Ru/1H-MoSe2 free-standing monolayer with a four-Se vacancy cluster made of two adjacent empty columns (one Ru atom), at the top of the penetration barrier by r2SCAN+rVV10 => distance from the sheet's mid-plane 0.06 Å, Bader charge of Ru -0.33 e, Hirshfeld moment of Ru 0.32 μB, net spin moment 0 μB, shortest Ru-Mo distance 2.32 Å, shortest Ru-Se distance 2.65 Å
the reaction CH3CCHC(CH)O* + O* → CH3CCHC(C)O* + OH* on Mo(321) by rev-vdW-DF2 => C-H distance in the transition state (breaking bond) 1.53 Å, H-O distance in the transition state (forming bond) 1.27 Å, magnitude of the transition state's imaginary frequency (rigid slab) 1486 cm-1, net Bader charge on the adsorbate in the transition state -3.03 e, zero-point correction to the forward barrier -0.10 eV
one Au atom on suspended single-layer 1H-MoS2 with a pair of neighbouring V_S in the upper face, adsorbed state for incidence from below by r2SCAN+rVV10 => Bader charge of Au 0.11 e, Hirshfeld moment of Au 0.04 μB, net spin moment 1 μB, shortest Au-S distance 2.24 Å
SiH2Cl2 on the unhydroxylated clean wz-ZnO(10-10) surface, adsorbed as the whole molecule, 0.75 per square nanometre by r2SCAN+rVV10 (remark: partly dissociated, with a bond stretched by over 18%; a bond of the surface opens) => net Bader charge on the adsorbate 0.22 e, vacuum level shift on adsorption 0.30 eV